Q: What does RPBE ΔSCF on r2SCAN+rVV10 geometries give for a surface Ru atom (bonded to O and 9 Ru, and to Cl of the adsorbate; 1.1 Å below the adsorbate-free surface's top heavy atom; one of 2 alike) beside intact adsorbed ZrCl4 on Ru(0001)-p(2×2)-O (θ = 1/4, hcp sites) (coverage = 0.99/nm2) (remark: its lab check passed, but had no case like this)?
A: The Ru 3d5/2 core-electron binding energy (CEBE) from E<sub>F</sub> on a scale anchored to one measured line is 280.06 eV and the XPS chemical shift of Ru 3d5/2 from the substrate component is 0.06 eV.

Q: What does RPBE ΔSCF on r2SCAN+rVV10 geometries give for a surface Ru atom (bonded to H, 6 Al and 4 Ru, and to C of the adsorbate; 0.1 Å above the adsorbate-free surface's top heavy atom) beside reacted SiMe3Cl (split into C2H6Si (on Ru), CH3 (on Ru) and Cl (on Al and Ru)) on bare RuAl(110) (coverage 1.00 per nm²) (remark: its lab check passed, but had no case like this; its calibration, in a metal, may not carry over; other products may be lower)?
A: The Ru 3d5/2 core-electron binding energy (CEBE) from E<sub>F</sub> on a scale anchored to one measured line is 278.81 eV.